With r²SCAN, we obtain for YTh3O8 (C2/m) an electron effective mass along [100] of 1.5 m0 and a m_e*[010] of 3.7 m0.

With r2SCAN+rVV10, we obtain for Al2NiS4 (R-3m) an effective mass of electrons in the (001) plane of 1.6 m0 and an electron effective mass along [001] of 23 m0.

With r2SCAN+rVV10, we obtain for NH4SbO2 (P21/c) a m_e*[010] of 0.38 m0, an electron effective mass along [100] of 0.62 m0 and a conduction-band effective mass normal to the (001) plane of 3.4 m0.

With r2SCAN+U, we obtain for MoNiLi4O6 (C2) an electron mass 4° off the a-axis of 1.9 m0, a m_e*[010] of 2.2 m0 and a m_e* (4° from c*) of 3.7 m0.

Calculations on IrF4 (Fdd2) with r²SCAN yield a m_e*[010] of 8.2 m0, an electron effective mass along [100] of 9.5 m0 and an electron effective mass along [001] of 11 m0.

Calculations on Cu2PS5 (P1) with r2SCAN+rVV10 yield an effective electron mass m*_e (∥ [10−1]) of 0.50 m0, an effective mass m_n* for electrons 24° away from [111] of 2.3 m0 and an electron effective mass at 13° from the b axis of 4.1 m0.

With r²SCAN, we obtain for RuZn3Tl2F12 (R-3m) an electron effective mass along [001] of 15 m0.

Calculations on MoIn2Ba3O9 (Immm) with r²SCAN yield an electron effective mass along [100] of 1.4 m0, an electron effective mass along [001] of 5.1 m0 and a m_e*[010] of 15 m0.